a free-standing (001) film of 6 cation layers cut from monoclinic (P21/c) HfO2, with 1 H2O taken up on each face per 26 Å² cell by r2SCAN+rVV10 (remark: not checked against measurements; sensitive to the arrangement of H; the k-mesh can miss a band edge) -> electron affinity (from the bulk band edge, mean of both faces) 2.56 eV
a free-standing (100) film of 6 cation layers cut from brookite (Pbca) TiO2, indexed on a 9.2 × 5.4 × 5.1 Å cell, with 1 × (O added as a peroxide) on each face per 28 Å² cell by one-shot HSE06 on r2SCAN+rVV10 orbitals and geometries (remark: not checked against measurements; one-shot gaps come out too wide in this compound; the k-mesh can miss a band edge) -> electron affinity (mean of both faces) 4.58 eV, theoretical band gap (counting any surface states) 4.29 eV
a free-standing (010) film of 6 cation layers cut from polar orthorhombic (Pca21) ZrO2, polar axis c, with 1 HF taken up on each face per 27 Å² cell by HSE06 on r2SCAN+rVV10 geometries (remark: not checked against measurements; sensitive to the arrangement of H; the k-mesh can miss a band edge) -> electron affinity (from the bulk band edge, mean of both faces) 3.51 eV
m-Hf0.5Zr0.5O2 (111) slab in vacuum (P21/c, 5 cation layers), Hf and Zr in alternate planes, in-plane lattice relaxed, with areas as cut, bare by one-shot HSE06 on r2SCAN+rVV10 orbitals and geometries (remark: not checked against measurements; the k-mesh can miss a band edge) -> electron affinity (from the bulk band edge, mean of both faces) 2.54 eV
a free-standing (10-10) film of 3 cation layers cut from wurtzite (P63mc) ZnO, bare by one-shot HSE06 on r2SCAN+rVV10 orbitals and geometries (remark: not checked against measurements; the k-mesh can miss a band edge) -> electron affinity (from the bulk band edge, mean of both faces) 4.87 eV
free-standing α-PbO2-type (Pbcn) GeO2(100) slab with 8 cation layers, indexed on a 4.3 × 5.3 × 4.8 Å cell, bare by r2SCAN+rVV10 (remark: not checked against measurements; the k-mesh can miss a band edge) -> electron affinity (from the bulk band edge, mean of both faces) 6.47 eV
unsupported (-201) thin film of β-phase (C2/m) Ga2O3 with a thickness of 6 cation layers, indexed on a 12.2 × 3.0 × 5.8 Å cell, 2×1 cell, with 2 NH3 taken up on each face per 45 Å² cell by r2SCAN+rVV10 (remark: not checked against measurements; sensitive to the arrangement of H; the k-mesh can miss a band edge) -> electron affinity (from the bulk band edge, mean of both faces) 1.67 eV